Crystal  Space group  Case  Theory  Remark  Electron band mass [m0]  expt.
monoclinic Mn2SnMoO7  Cm  (001) biaxial strain, ε = +1%  DFT (LDA)  doubtful: the gap is so narrow that the bands may be inverted  1.58  -
orthorhombic AlB3N4  Imm2  at p = 6 GPa  GFN1-xTB (tight binding)  doubtful: the gap is so narrow that the bands may be inverted  0.56  -
monoclinic In2GeHfO7  Cm  (001) biaxial strain, ε = -3%  DFT-PBEsol  -  0.37  -
cubic titanium dioxide  Fd-3m  (001) biaxial strain, ε = -1.2%  DFT-PBEsol  -  0.92  unstrained TiO2 (anatase, I41/amd): electron mass 1 m_e (approximate)
orthorhombic bromine trifluoride  Cmc21  (001) biaxial strain, ε = +1%  PBE+D3  -  1.53  -
rhombohedral HfZr4O10  R-3m  -  DFT-PBE  -  0.89  -
monoclinic TaVO5  Pm  at p = 1.5 GPa  DFT-PBE  doubtful  1.34  -
rhombohedral Li2NbBiO6  R-3  (0001) biaxial strain, ε = +1.5%  DFT-PBEsol  -  0.73  -
monoclinic AgGaSeTe  Cc  ε_biax = +2.4% in the (001) plane, all other strains zero  GLLB-SC  -  0.06  -
indium(III) chloride  -  isolated sheet  DFT (LDA)  -  0.71  -
TiSiC2  P63mc  -  DFT (r2SCAN)  -  0.66  -
InScN2  P3m1  -  PW91  -  0.20  -
MgSc2GeO6  P21/c  at 10 GPa  r²SCAN+D3(BJ)  -  1.90  -
orthorhombic Li2HOI  Pnma  -  PBEsol+D3(BJ)  -  0.40  -
rhombohedral perovskite mercury titanate  R-3c  [1-100] axis strained by +2%, remaining dimensions unchanged  DFT-PBEsol  -  0.42  -
monoclinic TaNbP2O10  Pm  -  TPSS  doubtful  8.23  -
orthorhombic Pb3SnTi2O9  Pmm2  (010) biaxial strain, ε = +3.6%  DFT-PBE  -  0.90  -
monoclinic Zn3S2Se  Cm  -  DFT (r2SCAN)  -  0.18  -
W2Mo2Te5SSe2  Cm  -2.4% biaxial strain in the (100) plane  rVV10  doubtful  0.49  -
Ag2BaMgP2O8  P-3m1  -  DFT-PBEsol  -  0.42  -
8H-ZnS  P63mc  -  DFT (LDA)  -  0.15  ZnS (phase not stated): electron mass 0.28 m_e (at Γ)
β-Si3N4  P63/m  +2.25% shear strain between [11-20] and [1-100]  GFN1-xTB (tight binding)  -  1.27  Si3N4 (amorphous): electron mass 0.5 m_e (film, approximate value)
chalcopyrite zinc silicon phosphide  I-42d  with the lattice vectors of ZnGeP2  GLLB-SC  doubtful  0.34  unstrained ZnSiP2 (I-42d): electron mass 0.4 m_e (single crystal)
tetragonal zirconium dioxide  -  ε_biax = -3.6% in the (110) plane, all other strains zero  mBJ  -  0.95  -
orthorhombic calcium carbonate  Pnma  (001) biaxial strain, ε = -0.8%  DFT (LDA)  -  1.27  -
hexagonal boron nitride  P63/mmc  -  vdW-DF-C09  -  0.54  -
monoclinic niobium(V) oxide  P21/m  uniaxial strain ε = -2.4% along [100]  optB88-vdW  doubtful  1.04  unstrained Nb2O5 (phase not stated): electron mass 3 m_e (density-of-states)
monoclinic SnGeSeTe  Pm  -  GLLB-SC  -  0.26  -
GeSi3O8  R3m  -  DFT-PBE  -  0.57  -
rhombohedral Zn2SnGeO6  R3  -  DFT-PBE  -  0.22  -
orthorhombic Hf2ZrTiO8  Cmmm  -  DFT-PBEsol  doubtful  1.23  -
monoclinic In3GaAl2Sb6  Cm  uniaxial strain ε = -2.4% along [100]  DFT-PBEsol  doubtful: the gap is so narrow that the bands may be inverted  0.05  -